Calculations on Ca2PtAu (Fm-3m) with DFT-r2SCAN yield a near-Fermi-level density of states (DOS, window half-width ≈ 0.4 eV) of 0.448 states/eV per atom.

With GFN1-xTB (tight binding), we obtain for a neutral V_Ti center (site 3 of 3) in NaTi5Se8 (C2/m) (28-atom cell) a near-Fermi-level density of states (DOS, window half-width ≈ 0.4 eV) of 2.129 states/eV per atom.

Calculations on Ga substituting for Si (site 9 of 11) in Ge4Si11C (Pm) (1 in 22) with DFT-r2SCAN yield a near-Fermi-level density of states (DOS, window half-width ≈ 0.4 eV) of 0.123 states/eV per atom.

With DFT-HSE06, we obtain for Ca3Ag2Zn2P4 (P-3m1) a near-Fermi-level density of states (DOS, window half-width ≈ 0.4 eV) of 0.026 states/eV per atom.